Computed values

## B4 magnesium selenide, sulfur-on-selenium substitution (S_Se), 6.25% S
hybrid DFT (HSE06) results
calculated widest gap in the density of states around E_F: 3.651 eV
calculated occupied-unoccupied gap: 3.651 eV
experimental value: undoped MgSe (zinc blende, F-43m): band gap 4.05 eV (300 K)

## CuGa5Te8 (P-42m, tetragonal), neutral gallium vacancy (V_Ga) (site 2 of 2), 28-atom cell, from the pure elements
DFT (r2SCAN) results
E_f: 2.28 eV

## MgCd3Zn2S6, (10-10) surface slab, about 12 Å thick ({11-20} on the underlying hexagonal axes), with Te for the outermost S
HSEsol results
calculated smallest valence-to-conduction band gap at the same k-point: 3.050 eV

## Mg5Pt6Al (Immm, orthorhombic), iron-on-platinum substitution (Fe_Pt) (13-fold site), 1 in 12
DFT-PBEsol results
energy of substitution: 2.30 eV